Calculated properties

| Compound | Space group | Case | Theory | Remark | Result | experimental value |
|---|---|---|---|---|---|---|
| Sr7Al2Cr2Ti4Si2O17 | I4/mmm | double counting: following, bands: pbesol, kelvin: 600 | PBEsol+DMFT at 600 K, paramagnetic | - | PM-state E<sub>gap</sub> (DMFT) 0.0 eV; DMFT persistent local moment 2.79 μB; instantaneous local moment (DFT+DMFT) 3.26 μB | - |
| FePtSi2 | Pmn21 | double counting: fixed, bands: pbesol, kelvin: 600 | PBEsol+DMFT at 600 K with a fixed double counting | - | magnetic-ion contribution to the states at the poorer edge of the DMFT gap (0 if there is no gap or a wide band sets it) 0.00 % | - |
| Heusler SnTiPd<sub>2</sub> | - | double counting: fixed, bands: pbesol, kelvin: 600 | PBEsol+DMFT at 600 K with a fixed double counting, paramagnetic | - | PM-state E<sub>gap</sub> (DMFT) 0.0 eV; m*/m<sub>band</sub> (DMFT) 1.23; coefficient of the T-linear electronic heat capacity per formula unit in DMFT 6.2 mJ/(mol K²); max. long-lived local moment m<sub>z</sub> (DMFT, PM phase) 0.23 μB; largest equal-time local moment ⟨m_z²⟩^(1/2) from dynamical mean-field theory (DMFT) 1.64 μB | - |
| GeTeSe | Pmmn, orthorhombic | - | r²SCAN+rVV10 | - | magnetic moment 0.0 μ_B/atom | - |
| TiNiGe | Pnma | (112) surface, no spin | r2SCAN | - | E<sub>vac</sub> − E<sub>F</sub> 4.5 eV | - |
| ScNiPt2 | P4/mmm | - | r2SCAN | - | formation energy -0.9 eV/atom | - |
| InZn<sub>3</sub>AsTe<sub>3</sub> | Pmm2, orthorhombic | - | r²SCAN+rVV10 | - | formation energy -0.5 eV/atom | - |
| luzonite-type In<sub>0.25</sub>Ga<sub>0.75</sub>P | - | - | the RPA on formation and cohesion (on r²SCAN's orbitals) | from fcc In | ACFDT-RPA formation energy -0.45 eV/atom | - |
| Cu2Mg2O3 | Pm | - | r2SCAN | - | maximum on-site magnetic moment 0.60 μB; saturation magnetic polarisation J<sub>s</sub> 0.01 T; abs(P(E<sub>F</sub>)) 9 % | - |
| MgCuGe<sub>3</sub>N<sub>5</sub> | P2<sub>1</sub>, monoclinic | - | r2SCAN | - | V/N 11 A^3/atom | - |
| NiGe<sub>35</sub>Si<sub>4</sub> | I-4, tetragonal | - | r2SCAN | - | V/N 22 A^3/atom | - |
| LaB<sub>3</sub>O<sub>6</sub> | Pca2<sub>1</sub>, orthorhombic | nonmagnetic calculation | r2SCAN | - | density 4.96 g/cm^3; atomisation energy per atom 6.90 eV/atom | LaB3O6 (C2/c): density = 4.2 g/cm³ (single crystal, X-ray density, X-ray diffraction) |